First-principles data

| Crystal | Symmetry | Case | expt. | Theory | Remark | Result |
|---|---|---|---|---|---|---|
| WTaN₂ | Pmm2 | - | - | MACE-MPA-0 (machine-learned potential) | - | volume 10.3 Å³/atom |
| ordered Sn₀.₅Si₀.₅O₂ | F-43m | - | - | PBE | - | electron effective mass 0.46 m_e |
| cubic double perovskite TaBiBa₂O₆ | - | - | - | PBE | - | lattice constant a 8.674 Å; density 7.741 g/cm³; mean distance to the nearest neighbour 2.247 Å |
| MnZn₇As₄ | P-42m | at 1 GPa | - | PBE | - | lattice constant a 5.561 Å; lattice constant c 7.557 Å; density 5.772 g/cm³; mean distance to the nearest neighbour 2.522 Å; mean distance from the Zn site to its first shell of neighbours 2.849 Å |
| corundum-type Ti2O3 | R-3c | +1% uniaxial strain along [0001] | - | PBEsol | - | mean transverse strain -0.321 % |
| carobbiite (potassium fluoride) | - | -1% uniaxial strain along [001] | unstrained KF (rock-salt, Fm-3m): band gap 11.0 eV (approximate) | revPBE+D3(BJ) | - | theoretical smallest direct gap 6.421 eV |
| Mo₃WSe₃Te₅ | Pm | -3% biaxial strain in the (001) plane | - | r2SCAN | - | density of states within about 0.4 eV of the Fermi level 0.250 states/eV per atom |
| ordered Ge₀.₅Si₀.₅O₂ | Cmmm | +1% biaxial strain in the (100) plane, other dimensions held | - | PBE | - | lowest optical phonon at the zone centre (negative if imaginary) 190.3 cm⁻¹; mean electronic relative permittivity 4.029 |
| β-Si3N4 | P63/m | +3.6% uniaxial strain along [1-100] | Si3N4 (amorphous): electron mass 0.5 m_e (film, approximate value) | GFN1-xTB (tight binding) | - | electron effective mass 1.29 m_e |
| W₂Ta | Fmmm | +1.2% biaxial strain in the (001) plane | - | MACE-MPA-0 (machine-learned potential) | without LO-TO splitting | highest zone-center phonon 181 cm-1 |
| NiCuRb₄F₈ | I4/mcm | - | - | PBE+U | - | volume 17.5 Å³/atom |
| Pt₂Ru₂GeSi₃ | Pm | - | - | WC | doubtful | density of states within about 0.2 eV of the Fermi level 0.120 states/eV per atom |
| HgAgAsO₃ | Cc | - | - | r2SCAN | - | volume 15.1 Å³/atom |
| VNbO₅ | Cm | - | - | PBE | - | electron effective mass 1.40 m_e |
| rocksalt titanium monocarbide | - | at 6 GPa | - | PBE | without LO-TO splitting | highest zone-center phonon 537 cm-1 |
| rosiaite-type lead metaantimonate | - | +2.4% biaxial strain in the (10-10) plane, other dimensions held | - | r2SCAN | - | mean distance to the nearest neighbour 2.077 Å; shortest distance from Pb to its first shell of neighbours 2.627 Å; longest distance from Pb to its first shell of neighbours 2.659 Å |
| AlLaSc₂O₆ | R3 | - | - | PBEsol0 | - | theoretical band gap 6.49 eV |
| Pb₂ScSbO₆ | Imm2 | - | - | PBE | - | longest distance from Sb to its first shell of neighbours 2.026 Å |
| Sn₈CuAu | C222 | - | - | PBE+D3(BJ) | without LO-TO splitting | highest zone-center phonon 176 cm-1 |
| NbTaLi₂O₆ | Amm2 | - | - | PBEsol | doubtful | electron effective mass 2.63 m_e |
| LuYO₃ | P3m1 | +3% biaxial strain in the (0001) plane, other dimensions held | - | LAK | - | electron effective mass 0.43 m_e |
| AlCuRh | P3m1 | - | - | PET-OMat-S (machine-learned potential) | - | volume 13.7 Å³/atom |
| TiZr₂HfSe₈ | P2/m | -1% biaxial strain in the (100) plane | - | rev-vdW-DF2 | - | density of states within about 0.4 eV of the Fermi level 0.235 states/eV per atom; energy relative to the unstrained cell 1.971 meV/atom; mean in-plane stress, positive in tension -1.237 GPa |
| ordered Sn₀.₅Si₀.₅C | P3m1 | -2.4% biaxial strain in the (0001) plane | - | PBEsol | - | hole mass (harmonic mean over directions) 0.462 m_e |